| Formula | Symmetry | Functional | Formation energy from the elements [eV atom⁻¹] |
|---|---|---|---|
| Ga₂S₂Te | I4₁md, tetragonal | r2SCAN+rVV10 | -0.69 |
| cubic barium lead oxide | - | r2SCAN | -1.90 |
| LiNa₂NbSe₄ | C2, monoclinic | r2SCAN+rVV10 | -1.15 |
| Li2BaAu | P-3m1 | r2SCAN | -0.39 |
| BrH₂Li₂N | Pm, monoclinic | HSE06+D3 | -0.94 |
| C₂Sc₃Ta | R3̄m, rhombohedral | r2SCAN | -0.56 |
| RaSn(BO3)2 | R-3 | r2SCAN+rVV10 | -2.63 |
| Ge₄Nb₃Y₂ | P2₁/c, monoclinic | r2SCAN | -0.81 |
| BaCo2P2 | I4/mmm | r2SCAN+rVV10 | -0.87 |
| Zr2Ti2Cu3 | P6/mmm | PBE | -0.13 |
| AsH₃MnO₆ | P6₃, hexagonal | r2SCAN+rVV10 | -1.40 |
| C₅ErNb₄ | R3̄m, rhombohedral | PBEsol | -0.59 |
| H₆HfNaRu | F4̄3m, cubic | r2SCAN | -0.29 |
| delafossite CoCuO₂ | - | r2SCAN | -1.11 |
| B₂F₂O₃Pb | P3, trigonal | r2SCAN | -2.54 |
| P₂S₇Si₃ | C2, monoclinic | optB86b-vdW | -0.43 |